Relaxed structures from a DFT study of interstitial H near the interface of orthorhombic Hf0.5Zr0.5O2(100) on amorphous Al2O3

They can include metastable forms and reference structures, such as a clean host or a free molecule. Learned potentials proposed many of the starting structures, and made any amorphous part.

A periodic cell (Al54HHf25O181Zr25, charge -1), relaxed in r2SCAN:
286
Lattice="11.3069 0 0 0.0483 11.343 0 0 0 24.4208" pbc="T T T"
O 7.104 3.943 0.023
O 6.182 1.588 0.068
O 3.609 8.172 0.106
O 7.531 8.677 0.11
O 4.474 10.77 0.096
O 1.371 3.391 0.161
O 4.689 4.474 0.202
O 8.61 6.104 0.152
O 10.075 10.07 0.382
O 8.981 2.163 0.503
O 11.117 6.436 0.512
O 1.8 10.974 0.522
Zr 6.412 11.096 0.935
Zr 4.133 6.379 1.05
Zr 1.897 1.634 1.137
Zr 8.852 4.238 1.145
Zr 11.088 8.305 1.232
Hf 5.53 3.036 1.446
Hf 1.065 5.054 1.421
Hf 9.863 0.603 1.548
Hf 7.538 7.199 1.5
Hf 3.241 9.722 1.457
O 3.776 1.815 1.783
O 8.156 10.934 1.956
O 10.64 4.028 2.065
O 1.536 8.589 2.064
O 5.92 6.142 2.213
O 9.43 7.908 2.415
O 0.401 1.124 2.493
O 7.296 3.401 2.548
O 2.787 5.628 2.528
O 5.08 10.203 2.463
O 6.054 1.208 2.683
O 3.854 7.988 2.721
O 1.618 3.384 2.776
O 8.358 5.659 2.788
O 10.557 10.26 2.863
O 0.362 6.397 3.092
O 7.079 8.527 3.092
O 2.631 10.933 3.112
O 9.379 1.751 3.211
O 4.86 3.921 3.205
Zr 4.337 0.639 3.717
Zr 8.784 9.649 3.709
Zr 11.133 2.882 3.783
Zr 2.103 7.425 3.79
Zr 6.574 5.122 3.866
Hf 7.544 1.838 4.069
Hf 3.058 4.079 4.111
Hf 9.869 6.362 4.073
Hf 5.313 8.654 4.082
Hf 0.79 10.888 4.101
O 3.152 2.014 4.611
O 0.928 8.851 4.645
O 7.7 11.113 4.611
O 9.987 4.33 4.65
O 5.417 6.61 4.677
O 0.126 1.271 5.127
O 2.392 5.82 5.128
O 9.199 8.089 5.087
O 4.667 10.389 5.109
O 6.922 3.524 5.179
O 5.782 1.3 5.353
O 1.293 3.548 5.401
O 8.08 5.825 5.369
O 3.537 8.126 5.372
O 10.351 10.363 5.439
O 8.822 2.011 5.823
O 4.331 4.288 5.826
O 11.109 6.558 5.81
O 6.613 8.848 5.78
O 2.068 11.078 5.824
Zr 1.923 1.784 6.411
Zr 8.736 4.08 6.417
Zr 4.21 6.364 6.409
Zr 10.983 8.628 6.42
Zr 6.492 10.902 6.388
Hf 9.954 0.603 6.738
Hf 5.479 2.872 6.74
Hf 0.952 5.142 6.73
Hf 7.755 7.418 6.704
Hf 3.24 9.698 6.738
O 6.071 6.242 7.222
O 3.764 1.715 7.277
O 10.572 3.979 7.291
O 1.516 8.584 7.299
O 8.297 10.805 7.302
O 0.433 1.102 7.737
O 2.721 5.657 7.714
O 7.244 3.412 7.759
O 9.505 7.942 7.767
O 5.028 10.202 7.774
O 6.13 1.155 8.014
O 1.593 3.385 8.049
O 8.444 5.67 7.981
O 3.886 7.958 7.988
O 10.618 10.195 8.057
O 7.133 8.502 8.41
O 9.378 1.772 8.472
O 4.876 3.971 8.476
O 0.364 6.291 8.451
O 2.655 10.807 8.485
Zr 4.365 0.591 9.04
Zr 6.614 5.167 9.008
Zr 2.11 7.394 9.024
Zr 11.089 2.859 9.063
Zr 8.788 9.7 9.124
Hf 0.803 10.804 9.315
Hf 7.584 1.871 9.415
Hf 3.08 4.005 9.37
Hf 9.88 6.39 9.365
Hf 5.369 8.59 9.393
O 5.344 6.542 9.789
O 3.154 1.962 9.935
O 0.916 8.809 9.947
O 7.685 11.205 9.938
O 10.03 4.365 9.975
O 2.41 5.731 10.242
O 0.16 1.177 10.309
O 6.984 3.604 10.351
O 9.321 8.104 10.43
O 4.723 10.338 10.441
O 8.043 5.906 10.537
O 5.707 1.375 10.681
O 1.27 3.478 10.716
O 3.497 8.077 10.652
O 10.25 10.436 10.659
O 6.867 8.924 10.913
O 8.871 2.039 11.153
O 4.324 4.23 11.192
O 11.107 6.604 11.213
O 2.103 10.915 11.196
Zr 1.835 1.546 11.552
Zr 4.109 6.288 11.612
Zr 8.6 4.173 11.658
Zr 11.042 8.77 11.707
Zr 6.443 10.883 11.671
Hf 0.815 5.056 11.909
Hf 7.888 7.431 11.962
Hf 9.976 0.612 12.184
Hf 5.295 2.752 12.212
Hf 3.369 9.532 12.164
O 5.926 6.856 12.288
O 10.42 4.147 12.645
O 2.398 5.89 12.738
O 8.344 10.762 12.702
O 3.351 2.018 12.781
O 0.327 1.67 12.936
O 1.443 8.486 12.926
O 5.248 9.692 12.943
O 7.069 3.374 12.959
O 8.316 5.728 13.09
O 11.142 10.426 13.085
O 5.886 0.932 13.19
O 9.663 8.157 13.206
O 3.833 7.67 13.34
O 1.323 3.901 13.826
Al 5.575 7.869 13.84
O 7.333 8.23 13.837
O 9.364 2.007 13.944
Al 10.913 3.009 13.934
O 2.835 10.398 13.945
O 4.464 3.801 14.096
Al 2.21 7.107 14.095
Al 8.349 9.647 14.089
Al 2.873 3.014 14.164
Al 1.098 9.844 14.289
Al 7.846 2.757 14.394
O 0.459 6.376 14.528
Al 7.729 5.852 14.749
Al 10.361 7.442 14.745
O 5.955 6.123 14.775
Al 6.028 0.431 14.858
Al 4.564 5.142 15.207
O 7.302 10.591 15.229
Al 3.803 9.739 15.34
O 8.076 4.206 15.417
Al 1.035 4.902 15.425
O 2.831 5.678 15.37
O 2.345 8.38 15.384
O 11.192 8.85 15.386
H 9.33 9.739 15.36
O 6.822 1.873 15.496
O 5.183 8.548 15.481
O 2.279 2.454 15.646
O 10.813 3.887 15.584
O 9.03 6.71 15.701
O 0.947 11.103 15.701
O 4.663 0.005 15.805
Al 1.699 1.127 16.532
Al 9.371 4.007 16.637
Al 11.219 10.048 16.672
Al 8.259 10.333 16.734
Al 6.171 8.201 16.938
O 4.554 4.848 16.962
O 3.162 9.958 16.992
Al 7.315 1.977 17.174
O 9.073 2.33 17.205
Al 2.268 8.531 17.157
O 7.927 8.663 17.238
O 1.224 5.194 17.252
O 6.716 6.495 17.38
O 9.867 10.915 17.378
Al 3.003 5.56 17.503
Al 8.613 6.926 17.631
Al 4.31 11.14 17.564
O 7.376 0.289 17.712
O 0.472 1.428 17.79
O 2.857 0.919 17.861
Al 6.052 4.876 17.901
O 3.192 7.267 17.873
O 0.779 9.16 17.943
O 5.446 9.442 17.927
O 6.508 3.207 17.991
O 8.971 5.093 17.966
Al 10.098 1.212 18.159
O 10.373 7.123 18.287
Al 0.266 5.825 18.609
O 5.122 0.346 18.997
Al 1.666 1.106 19.199
O 3.143 5.275 19.338
Al 6.945 0.066 19.426
Al 0.068 8.294 19.362
O 1.253 6.957 19.529
Al 5.028 9.181 19.58
O 10.166 2.087 19.747
O 5.909 4.959 19.66
O 8.005 6.827 19.721
O 1.662 2.826 19.816
O 10.848 4.708 19.76
Al 3.111 7.174 19.804
Al 9.048 5.142 19.939
O 5.024 7.459 19.904
O 3.255 9.159 19.871
O 8.773 0.132 20.043
O 0.563 11.192 20.012
O 9.855 8.89 20.158
O 4.469 2.823 20.331
O 8.147 3.69 20.317
Al 3.057 3.837 20.29
O 6.821 1.601 20.359
Al 0.046 3.173 20.412
Al 6.297 3.367 20.404
Al 6.349 6.461 20.357
O 6.408 10.015 20.355
O 2.817 0.508 20.483
Al 4.495 1.075 20.456
Al 8.592 1.946 20.639
Al 2.083 10.219 20.742
Al 10.267 10.588 20.662
O 0.849 8.918 20.996
Al 8.917 7.696 21.149
O 9.334 5.986 21.561
O 3.069 7.132 21.824
O 5.021 0.301 21.988
O 2.512 4.271 21.969
O 7.753 8.714 22.04
O 0.175 2.738 22.123
O 6.457 6.255 22.09
Al 6.335 10.294 22.1
O 6.219 3.528 22.241
O 8.716 2.042 22.41
O 0.472 6.339 22.448
Al 0.278 8.098 22.427
O 2.792 10.086 22.422
O 10.304 10.56 22.416
O 5.31 8.894 22.572
Al 2.13 5.881 22.659
Al 3.609 8.542 22.796
Al 1.756 2.957 22.915
O 9.871 7.976 22.911
Al 3.643 0.133 23.104
Al 6.602 7.78 23.12
Al 7.24 2.488 23.346
Al 10.053 5.986 23.293
O 2.708 1.581 23.373
Al 10.158 2.45 23.431
Al 6.049 4.976 23.389
Al 8.851 9.579 23.41
O 7.438 10.867 23.39
O 10.022 4.21 23.771
O 0.816 8.925 23.845
Al 0.249 10.668 23.825
O 11.138 1.086 24.235
O 5.907 6.684 24.33
O 2.405 5.825 24.389

A periodic cell (Al54HHf25O181Zr25, charge -1), relaxed in r2SCAN:
286
Lattice="11.3069 0 0 0.0483 11.343 0 0 0 24.4208" pbc="T T T"
O 6.199 1.577 0.096
O 1.375 3.42 0.146
O 7.094 3.958 0.057
O 3.637 8.185 0.108
O 4.475 10.77 0.085
O 4.679 4.476 0.226
O 8.581 6.124 0.159
O 7.468 8.731 0.15
O 10.093 10.144 0.403
O 8.952 2.189 0.467
O 11.116 6.368 0.544
O 1.818 11.026 0.527
Zr 6.416 11.073 0.947
Zr 1.906 1.676 1.139
Zr 8.863 4.27 1.139
Zr 4.137 6.39 1.05
Zr 11.052 8.283 1.111
Hf 1.091 5.053 1.432
Hf 5.542 3.035 1.463
Hf 7.533 7.226 1.516
Hf 3.219 9.729 1.45
Hf 9.868 0.642 1.553
O 3.783 1.82 1.796
O 10.653 3.991 2.038
O 1.497 8.566 2.014
O 8.159 10.969 1.962
O 5.922 6.178 2.23
O 9.456 7.938 2.404
O 0.416 1.15 2.495
O 2.813 5.634 2.528
O 5.073 10.208 2.461
O 7.31 3.417 2.56
O 6.056 1.217 2.711
O 3.838 8.01 2.727
O 1.64 3.393 2.782
O 8.373 5.683 2.79
O 10.541 10.334 2.889
O 0.383 6.339 3.128
O 7.09 8.55 3.111
O 2.634 10.921 3.125
O 9.385 1.782 3.219
O 4.879 3.936 3.217
Zr 4.34 0.641 3.727
Zr 8.802 9.673 3.718
Zr 11.144 2.901 3.786
Zr 2.087 7.438 3.776
Zr 6.59 5.137 3.87
Hf 7.552 1.853 4.081
Hf 3.077 4.098 4.121
Hf 9.884 6.384 4.077
Hf 5.312 8.664 4.086
Hf 0.793 10.909 4.104
O 3.172 2.026 4.623
O 9.997 4.348 4.649
O 0.924 8.867 4.628
O 7.716 11.129 4.628
O 5.433 6.626 4.686
O 0.142 1.293 5.137
O 2.412 5.84 5.126
O 9.213 8.112 5.092
O 4.686 10.402 5.124
O 6.935 3.541 5.187
O 5.8 1.312 5.381
O 1.316 3.563 5.411
O 8.095 5.846 5.373
O 3.548 8.146 5.376
O 10.369 10.383 5.458
O 8.841 2.03 5.834
O 4.347 4.302 5.836
O 11.122 6.577 5.816
O 6.618 8.863 5.802
O 2.084 11.093 5.84
Zr 1.949 1.799 6.421
Zr 8.752 4.097 6.419
Zr 4.225 6.387 6.413
Zr 11.009 8.645 6.42
Zr 6.51 10.915 6.404
Hf 9.985 0.632 6.744
Hf 0.969 5.161 6.729
Hf 7.768 7.437 6.712
Hf 3.264 9.714 6.749
Hf 5.493 2.889 6.754
O 6.091 6.265 7.233
O 3.784 1.724 7.302
O 10.591 3.99 7.294
O 1.544 8.594 7.283
O 8.32 10.839 7.318
O 2.736 5.676 7.706
O 0.463 1.124 7.752
O 7.265 3.42 7.758
O 9.529 7.964 7.769
O 5.054 10.219 7.809
O 8.462 5.685 7.979
O 3.912 7.973 7.998
O 6.145 1.169 8.052
O 1.615 3.411 8.074
O 10.654 10.22 8.055
O 0.383 6.302 8.448
O 7.174 8.529 8.445
O 9.408 1.782 8.496
O 4.895 3.995 8.487
O 2.689 10.816 8.51
Zr 6.641 5.173 9.013
Zr 2.13 7.407 9.023
Zr 4.386 0.607 9.074
Zr 11.117 2.894 9.081
Zr 8.853 9.724 9.102
Hf 0.831 10.842 9.33
Hf 7.614 1.864 9.427
Hf 3.1 4.033 9.388
Hf 9.895 6.398 9.36
Hf 5.399 8.607 9.408
O 5.396 6.564 9.8
O 3.181 1.993 9.949
O 0.936 8.831 9.918
O 10.024 4.366 9.976
O 7.716 11.186 9.976
O 2.487 5.773 10.233
O 0.184 1.222 10.325
O 7.042 3.603 10.337
O 9.318 8.125 10.424
O 8.066 5.914 10.545
O 4.759 10.357 10.52
O 5.737 1.373 10.736
O 3.554 8.098 10.653
O 10.31 10.453 10.659
O 1.3 3.541 10.788
O 6.811 8.912 11.004
O 8.869 2.002 11.195
O 4.406 4.239 11.203
O 11.138 6.61 11.154
O 2.116 10.961 11.197
Zr 1.85 1.612 11.563
Zr 4.153 6.292 11.611
Zr 8.615 4.172 11.663
Zr 11.056 8.757 11.679
Zr 6.538 10.878 11.723
Hf 0.787 5.129 12.04
Hf 7.915 7.437 11.982
Hf 3.399 9.575 12.104
Hf 9.996 0.62 12.217
Hf 5.302 2.744 12.249
O 5.935 6.868 12.326
O 10.438 4.09 12.656
O 2.509 5.842 12.742
O 1.551 8.549 12.725
O 8.454 10.667 12.743
O 3.405 1.996 12.785
O 0.371 1.639 12.982
O 7.076 3.392 12.971
O 8.299 5.705 13.092
O 11.127 10.354 13.135
O 6.111 0.922 13.237
O 9.702 8.076 13.174
O 5.217 9.819 13.197
O 3.827 7.752 13.417
O 7.384 8.258 13.838
Al 5.628 7.82 13.881
O 2.868 10.456 13.903
O 9.408 1.984 13.954
Al 10.955 3.003 13.99
O 1.345 3.865 14.01
O 0.371 6.305 13.996
Al 2.135 7.158 13.964
Al 8.709 9.455 14.118
Al 2.871 2.917 14.23
O 4.391 3.82 14.152
Al 1.204 9.923 14.197
Al 7.88 2.731 14.375
Al 7.642 5.771 14.73
O 5.884 6.105 14.765
Al 6.398 0.305 14.856
Al 10.347 7.277 14.886
Al 4.208 9.946 15.003
Al 4.418 5.218 15.186
O 1.535 8.397 15.227
O 7.785 10.535 15.282
O 8.013 4.16 15.42
O 2.705 5.894 15.371
O 10.027 9.045 15.444
O 6.979 1.796 15.513
O 2.446 1.989 15.55
Al 0.852 5.152 15.454
O 5.271 8.533 15.489
O 10.733 3.971 15.581
O 8.849 6.63 15.721
O 0.772 10.956 15.657
O 5.065 11.296 15.833
H 11.23 6.615 16.178
Al 1.688 0.857 16.515
O 3.209 9.896 16.513
Al 9.307 4.03 16.64
Al 11.003 9.957 16.607
O 4.427 4.882 16.936
Al 2.173 8.584 16.905
Al 6.106 8.142 16.993
Al 8.216 10.299 16.974
Al 7.313 1.975 17.201
O 9.064 2.349 17.245
O 1.228 5.068 17.32
O 6.615 6.451 17.396
O 7.843 8.63 17.359
Al 2.92 5.627 17.517
O 9.818 10.925 17.464
Al 4.325 10.95 17.503
Al 8.531 6.871 17.622
O 0.497 1.408 17.734
O 7.304 0.287 17.784
O 3.065 7.362 17.772
O 0.691 9.119 17.808
O 2.787 0.582 17.888
O 6.43 3.206 17.915
Al 5.926 4.847 17.885
O 5.326 9.396 17.933
O 8.922 5.078 17.996
Al 10.133 1.249 18.137
O 10.257 7.102 18.411
Al 0.221 5.825 18.594
O 5.046 0.225 19.049
Al 1.641 1.087 19.182
O 3.136 5.356 19.338
Al 11.34 8.313 19.332
Al 6.902 0.089 19.5
O 1.211 6.981 19.495
Al 4.985 9.248 19.625
O 10.159 2.091 19.736
O 5.829 4.929 19.657
O 7.871 6.818 19.68
O 1.657 2.842 19.755
O 10.824 4.719 19.785
Al 3.044 7.251 19.762
O 3.2 9.214 19.835
Al 9.036 5.172 19.945
O 4.956 7.5 19.875
O 0.519 11.198 19.986
O 8.716 0.158 20.121
O 9.812 8.954 20.128
O 6.786 1.651 20.334
O 4.425 2.833 20.334
Al 3.031 3.887 20.259
Al 6.229 6.443 20.346
Al 4.425 1.081 20.449
Al 0.05 3.18 20.394
O 8.12 3.735 20.351
O 6.443 9.979 20.388
O 2.745 0.556 20.531
Al 6.256 3.387 20.473
Al 8.572 1.98 20.634
Al 10.235 10.628 20.676
Al 2.041 10.242 20.753
Al 8.787 7.743 20.929
O 0.803 8.934 20.978
O 9.339 6.16 21.529
O 3.04 7.181 21.811
O 2.478 4.316 21.941
O 5.004 0.315 21.971
O 0.187 2.75 22.105
O 6.395 6.244 22.075
O 7.838 8.653 22.092
Al 6.308 10.329 22.128
O 6.216 3.509 22.29
O 8.723 2.054 22.397
O 2.811 10.104 22.402
O 10.326 10.527 22.425
O 0.444 6.409 22.459
Al 0.233 8.171 22.454
Al 2.1 5.931 22.648
O 5.326 8.89 22.553
Al 3.609 8.559 22.802
Al 1.765 2.986 22.902
Al 3.633 0.155 23.111
Al 6.612 7.769 23.12
Al 10.036 6.056 23.309
O 9.949 8.01 23.297
O 2.724 1.619 23.374
Al 7.293 2.485 23.412
Al 10.162 2.487 23.41
Al 6.034 4.97 23.411
O 7.45 10.872 23.376
Al 8.86 9.572 23.456
O 9.978 4.249 23.719
O 0.905 9.001 23.822
Al 0.266 10.715 23.842
O 11.141 1.133 24.23
O 5.92 6.676 24.332
O 2.408 5.852 24.378

A periodic cell (Al54HHf25O181Zr25, charge -1), relaxed in r2SCAN:
286
Lattice="11.3069 0 0 0.0483 11.343 0 0 0 24.4208" pbc="T T T"
O 6.186 1.588 0.06
O 1.384 3.388 0.146
O 3.62 8.17 0.111
O 7.542 8.675 0.122
O 4.481 10.774 0.091
O 4.697 4.47 0.207
O 8.623 6.103 0.155
O 10.085 10.067 0.388
O 9.025 2.171 0.537
O 11.132 6.436 0.507
O 1.809 10.972 0.527
Zr 6.422 11.09 0.918
Zr 4.138 6.375 1.047
Zr 1.903 1.632 1.127
Zr 8.858 4.231 1.135
Zr 11.097 8.3 1.232
Hf 5.535 3.031 1.444
Hf 1.074 5.05 1.406
Hf 7.546 7.194 1.505
Hf 3.251 9.723 1.454
Hf 9.876 0.601 1.554
O 3.78 1.815 1.787
O 8.16 10.936 1.961
O 10.644 4.043 2.07
O 1.544 8.592 2.065
O 5.92 6.146 2.221
O 9.435 7.907 2.417
O 0.411 1.126 2.498
O 7.298 3.402 2.542
O 2.788 5.629 2.519
O 5.086 10.203 2.462
O 6.058 1.209 2.687
O 3.858 7.987 2.724
O 1.623 3.387 2.774
O 8.36 5.655 2.793
O 10.563 10.259 2.87
O 0.365 6.405 3.089
O 7.083 8.524 3.098
O 2.638 10.93 3.118
O 9.386 1.748 3.227
O 4.863 3.921 3.208
Zr 4.339 0.64 3.715
Zr 8.785 9.652 3.708
Zr 11.135 2.888 3.781
Zr 2.103 7.429 3.787
Zr 6.575 5.122 3.866
Hf 7.546 1.837 4.07
Hf 3.061 4.079 4.11
Hf 9.873 6.362 4.07
Hf 5.314 8.655 4.08
Hf 0.794 10.894 4.101
O 3.154 2.014 4.615
O 0.929 8.857 4.646
O 7.698 11.114 4.617
O 9.989 4.331 4.659
O 5.423 6.611 4.688
O 0.127 1.277 5.133
O 2.397 5.82 5.125
O 9.199 8.089 5.087
O 4.667 10.391 5.113
O 6.921 3.524 5.184
O 5.785 1.302 5.368
O 1.296 3.55 5.407
O 8.079 5.824 5.378
O 3.537 8.128 5.37
O 10.345 10.37 5.439
O 8.817 2.019 5.833
O 4.33 4.285 5.836
O 11.112 6.562 5.809
O 6.611 8.852 5.785
O 2.066 11.083 5.831
Zr 1.926 1.787 6.416
Zr 8.725 4.082 6.421
Zr 4.209 6.366 6.409
Zr 10.978 8.632 6.412
Zr 6.486 10.903 6.391
Hf 9.956 0.613 6.735
Hf 0.947 5.143 6.729
Hf 7.748 7.419 6.708
Hf 3.237 9.699 6.737
Hf 5.476 2.872 6.753
O 6.066 6.246 7.239
O 3.765 1.713 7.287
O 10.562 3.988 7.298
O 1.51 8.587 7.293
O 8.289 10.825 7.311
O 0.429 1.108 7.741
O 2.714 5.659 7.717
O 7.239 3.415 7.78
O 9.502 7.944 7.765
O 5.024 10.205 7.785
O 8.43 5.675 8.001
O 3.875 7.955 7.978
O 10.609 10.203 8.047
O 6.124 1.16 8.052
O 1.583 3.394 8.065
O 7.136 8.52 8.409
O 9.369 1.78 8.488
O 4.871 3.974 8.493
O 0.352 6.29 8.455
O 2.655 10.806 8.492
Zr 6.605 5.16 9.03
Zr 2.098 7.399 9.012
Zr 4.364 0.586 9.062
Zr 11.067 2.886 9.072
Zr 8.787 9.722 9.105
Hf 0.79 10.831 9.303
Hf 7.582 1.874 9.45
Hf 3.073 4.015 9.376
Hf 9.865 6.394 9.366
Hf 5.36 8.598 9.385
O 5.337 6.543 9.797
O 3.149 1.973 9.926
O 0.896 8.816 9.925
O 10.028 4.383 10
O 7.706 11.21 9.986
O 2.404 5.741 10.249
O 0.149 1.21 10.309
O 6.964 3.599 10.396
O 9.282 8.121 10.429
O 4.705 10.335 10.47
O 8.035 5.891 10.572
O 3.491 8.079 10.635
O 10.277 10.453 10.647
O 5.702 1.339 10.747
O 1.273 3.499 10.746
O 6.782 8.926 10.904
O 8.873 2.078 11.176
O 4.325 4.235 11.227
O 11.096 6.623 11.202
O 2.046 10.939 11.17
Zr 1.833 1.579 11.54
Zr 4.09 6.297 11.617
Zr 8.579 4.218 11.733
Zr 11.023 8.774 11.67
Zr 6.482 10.856 11.751
Hf 0.798 5.087 11.923
Hf 7.856 7.46 11.968
Hf 3.329 9.578 12.084
Hf 9.971 0.654 12.168
Hf 5.326 2.754 12.233
O 5.894 6.849 12.295
O 3.408 1.942 12.738
O 10.427 4.179 12.673
O 2.384 5.919 12.75
O 8.453 10.776 12.726
O 1.463 8.534 12.792
O 0.339 1.661 12.952
O 7.06 3.466 13
O 5.052 10.001 13.097
O 11.074 10.369 13.138
O 8.259 5.836 13.231
O 9.624 8.109 13.198
O 6.18 0.977 13.252
O 3.803 7.764 13.377
O 7.21 8.606 13.526
O 9.359 2.076 13.925
O 1.366 3.858 13.908
Al 5.604 7.749 13.879
O 2.784 10.472 13.889
Al 10.925 3.016 13.959
Al 2.111 7.18 14.034
O 4.4 3.733 14.136
Al 8.656 9.552 14.07
Al 2.873 2.856 14.17
Al 1.148 9.912 14.213
Al 7.856 2.834 14.43
O 0.356 6.37 14.393
O 5.799 6.067 14.713
Al 10.216 7.324 14.785
Al 6.437 0.384 14.885
Al 4.188 10.011 14.939
Al 7.624 5.947 14.952
Al 4.441 5.113 15.19
O 1.575 8.413 15.297
O 7.796 10.566 15.323
Al 0.975 4.975 15.396
O 2.754 5.795 15.365
H 7.402 7.565 15.434
O 5.235 8.596 15.39
O 2.366 2.053 15.54
O 7.94 4.246 15.499
O 10.03 9.026 15.451
O 6.982 1.87 15.571
O 10.794 3.924 15.564
O 0.759 10.959 15.668
O 5.011 0.013 15.778
O 9.256 6.34 15.918
Al 1.71 0.852 16.51
O 3.237 9.949 16.497
Al 9.355 4.256 16.599
Al 11.016 9.946 16.632
Al 6.311 8.136 16.771
O 4.475 4.858 16.949
Al 2.233 8.635 16.947
Al 8.259 10.335 17.022
Al 7.388 2.067 17.247
O 9.12 2.482 17.211
O 1.173 5.223 17.235
O 6.718 6.434 17.408
Al 2.943 5.644 17.465
O 7.99 8.661 17.457
Al 4.385 10.965 17.455
O 9.864 10.98 17.459
O 0.548 1.426 17.737
O 7.387 0.362 17.808
Al 8.605 6.902 17.828
O 3.098 7.365 17.761
O 0.734 9.143 17.835
O 5.45 9.369 17.804
O 2.839 0.612 17.863
Al 5.971 4.87 17.916
Al 10.17 1.342 18.059
O 6.445 3.202 18.07
O 8.945 5.08 18.118
O 10.377 7.108 18.386
Al 0.274 5.815 18.663
O 5.09 0.196 18.998
Al 1.692 1.062 19.177
O 3.125 5.314 19.284
Al 0.097 8.314 19.355
Al 6.932 0.058 19.496
O 1.272 6.973 19.535
Al 5.039 9.211 19.49
O 10.157 2.029 19.732
O 5.869 4.98 19.681
O 7.983 6.858 19.749
Al 3.1 7.234 19.747
O 1.671 2.805 19.764
O 10.876 4.674 19.81
O 3.249 9.206 19.778
O 4.993 7.486 19.856
Al 9.059 5.09 19.993
O 0.575 11.175 19.996
O 8.698 0.096 20.203
Al 3.05 3.853 20.232
O 9.88 8.907 20.169
O 4.447 2.808 20.26
Al 6.315 6.493 20.35
O 6.428 9.946 20.337
Al 4.502 1.054 20.422
O 6.767 1.597 20.373
Al 0.059 3.113 20.4
Al 6.271 3.366 20.359
O 8.134 3.651 20.351
O 2.814 0.531 20.515
Al 8.572 1.909 20.663
Al 2.102 10.226 20.737
Al 10.268 10.607 20.671
O 0.884 8.918 20.992
Al 8.929 7.705 21.148
O 9.328 5.986 21.571
O 3.079 7.146 21.81
O 2.508 4.268 21.928
O 5.045 0.276 21.96
O 0.185 2.699 22.115
O 6.443 6.268 22.083
O 7.769 8.718 22.057
Al 6.361 10.257 22.084
O 6.166 3.534 22.215
O 8.7 2.043 22.435
O 0.481 6.345 22.44
Al 0.294 8.106 22.422
O 2.82 10.075 22.41
O 10.339 10.558 22.426
Al 2.141 5.883 22.63
O 5.327 8.883 22.59
Al 3.626 8.534 22.799
Al 1.772 2.948 22.895
O 9.886 7.977 22.912
Al 3.669 0.131 23.08
Al 6.618 7.773 23.131
Al 7.189 2.497 23.298
Al 10.07 5.988 23.293
O 2.729 1.577 23.373
Al 10.161 2.445 23.44
Al 6.042 4.978 23.375
Al 8.867 9.579 23.415
O 7.443 10.859 23.394
O 10.043 4.209 23.767
O 0.831 8.923 23.849
Al 0.264 10.666 23.83
O 11.152 1.082 24.242
O 5.921 6.673 24.336
O 7.115 3.937 24.412
O 2.419 5.818 24.366
